rhombohedral Ni4Au [No. 166]
functional: EAM (force field)
softest optical mode frequency at q = 0 (negative if unstable): 47.31 cm^-1

monoclinic Zn2CdHgS3Se [No. 6], +2.4% biaxial strain in the (001) plane, other dimensions held
functional: PET-OMAD-S (machine-learned potential)
softest optical mode frequency at q = 0 (negative if unstable): 31.91 cm^-1

monoclinic FeCo3Pd2 [No. 10], on the lattice of FeCo3Ni2
functional: DFT-r2SCAN
softest optical mode frequency at q = 0 (negative if unstable): 90.09 cm^-1

tetragonal W2RuPt [No. 123]
functional: DFT-PBEsol
softest optical mode frequency at q = 0 (negative if unstable): 120.7 cm^-1
300 K lattice-scattering resistivity in the basal plane: 11.11 μΩ·cm
phonon-induced electrical resistivity in the c direction at room temperature: 12.00 μΩ·cm
electron-phonon coupling constant λ: 0.429
300 K electron mean free path: 9.232 nm

monoclinic CuBTeSe [No. 9]
functional: DFT-HSE06
softest optical mode frequency at q = 0 (negative if unstable): 71.09 cm^-1

Cd2Hg2ZnS5 [I-4m2]
functional: Stillinger-Weber (force field)
softest optical mode frequency at q = 0 (negative if unstable): 40.76 cm^-1

tetragonal YGa2AlN4 [No. 82]
functional: DFT-r2SCAN
softest optical mode frequency at q = 0 (negative if unstable): 191.2 cm^-1
relative permittivity ε_r (electronic contribution, averaged over directions): 5.680
directionally averaged long-wavelength refractive index: 2.383
optical birefringence (extraordinary minus ordinary): 0.022

tetragonal In2Al2P3As [No. 115], +3% uniaxial strain along [110], other dimensions held
functional: DFT-r2SCAN
softest optical mode frequency at q = 0 (negative if unstable): 55.88 cm^-1